DFT results

| compound | symmetry | case | functional | remark | result | experiment |
|---|---|---|---|---|---|---|
| ScNbMo2Fe2 | Imm2 | uniaxially strained by -0.5% along [010] | PBEsol | - | longest distance from Nb to its first shell of neighbours 3.119 Å; mean transverse strain 0.145 % | - |
| Ga2AlN3 | P3m1 | - | LDA | - | mean electron mass 0.20 m_e | - |
| Ca3ZrSn2O9 | Cmmm | - | MACE-MPA-0 (machine-learned potential) | without LO-TO splitting | top optical phonon 801 cm-1 | - |
| L12 PtNi3 | - | - | LDA | - | net moment 0.53 μB/atom | saturation moment per atom = 0.38 μB (Cu3Au type (L1_2), ordered, annealed, ordered; extrapolated to 0 K) |
| V2WMo2C5 | R-3m | on the lattice of V2WNb2C5 | rev-vdW-DF2 | - | density of states within about 0.2 eV of the Fermi level 0.537 states/eV per atom | - |
| LaIr3Si2 | P6/mmm | constrained to the LaIr3Ge2 lattice | PBEsol | - | mean distance to the nearest neighbour 2.627 Å; mean distance from the Si site to its 6 nearest neighbours 2.502 Å | - |
| CuAlSSe | Cc | - | PBEsol | - | calculated band gap 1.30 eV | - |
| BaMnGe2 | I4/mmm | - | PBE | doubtful: it includes the strain energy of another functional's geometry | energy of formation -0.21 eV/atom | - |
| BaPbZr2O6 | Pmm2 | (001) in-plane biaxial strain of +3% | vdW-DF | - | calculated band gap 2.97 eV | - |
| Hf3Ti2N5 | R-3m | (0001) in-plane biaxial strain of -1.5% | PET-OMAD-S (machine-learned potential) | - | energy relative to the unstrained cell 5.927 meV/atom; mean in-plane stress, positive in tension -6.159 GPa | - |
| SbTaO4 | Cmmm | - | PBEsol | - | elastic Debye temperature 400.6 K | - |
| YSc4N5 | Immm | shear strain of +4.5% between the [100] and [010] directions | PBEsol | - | energy relative to the unstrained cell 11.55 meV/atom; shear stress 6.960 GPa | - |
| TaMoCo6 | P4/mmm | - | SevenNet-0 (machine-learned potential) | - | elastic constant C44 86.17 GPa | - |
| GeSi3C4 | Cm | - | PW91 | - | hole mass (harmonic mean over directions) 0.643 m_e | - |
| Ag4CuAuIn2 | Pmm2 | - | PBE | without LO-TO splitting | top optical phonon 158 cm-1 | - |
| Ta3Nb5N8 | P3m1 | +1% uniaxial strain along [0001] | r2SCAN | - | calculated band gap 0.00 eV | - |